Computed values

formula & symmetry & system & functional & result \\
\hline
ErGa$_3$ & #221 & - & GGA-PBEsol & logarithmically averaged phonon energy ħω_log 12.8 meV; λ$_L$ (clean limit) 34 nm; intrinsic coherence length ξ$_0$ 433 nm; Fermi-surface variation of the superconducting energy gap Δ 26 %; λ⟨ω²⟩ 126 meV² \\
In$_3$O$_4$P & #173 & - & r²SCAN+rVV10 & B$_0$ 23 GPa \\
Cu$_3$Gd$_2$Mn$_2$Ni$_5$ & #36 & (010) face & r²SCAN & work function φ 3.88 eV \\
Hf$_2$Nb$_9$Tc & #123 & - & isotropic Eliashberg theory in PBEsol & superconducting critical temperature T$_c$ from the isotropic Eliashberg equations 12.5 K \\
NiGe2 & Fm-3m & - & r²SCAN & theoretical density 7.39 g/cm^3; E$_{compound}$ − E$_{competing}$ phases 63 meV atom⁻¹; cohesive energy E$_c$ 4.25 eV/atom; total density of states (TDOS) at E$_F$ 0.34 per eV per atom \\
calcite-type AlBO$_3$ & - & - & HSE & calculated smallest direct gap 8.08 eV \\
BrCaI$_3$NaRb & #62 & - & r²SCAN & magnetization M 0.00 μB per atom \\
O$_{13}$Ti$_5$W & #2 & - & HSE & calculated smallest direct gap 3.79 eV; calculated SOC-corrected band gap 3.79 eV; theoretical density 5.25 g/cm^3; E$_{compound}$ − E$_{competing}$ phases 53 meV atom⁻¹ \\